compound & space group & case & method & net spin on all the Au atoms [electrons] & net spin on all the C atoms [electrons] \\
\hline
C & Fd-3m & Au on C's site, charge -1, spin 1, about C3v symmetry & DD-PBE0 on HSE06 geometries & 0.48 & 1.52 \\